Crystal & Symmetry & Method & Remark & Bulk modulus [GPa] \\
\hline
KAgReBr6 & P312 & MACE-MPA-0 (machine-learned potential) & - & 11 \\
IrSF & P3m1 & SevenNet-l3i5+D3(BJ) (machine-learned potential) & - & 53 \\
CdIn$_4$As$_4$Se & R3m & DFT-PBEsol & - & 55 \\
Ca$_3$MgHg$_4$As$_4$ & P1 & MACE-MPA-0 (machine-learned potential) & - & 38 \\
Mg$_2$Au$_3$Ag$_4$ & C2/m & DFT-PBEsol & - & 116 \\
Al$_4$TeS$_3$Se$_2$ & Cm & PET-MAD-S 1.6 (machine-learned potential) & - & 30 \\
Mn$_2$Co & I4$_1$/amd & MACE-MPA-0 (machine-learned potential) & not the ground state & 136 \\
PtNiSi$_2$ & P2$_1$/m & DFT-PBEsol & - & 193 \\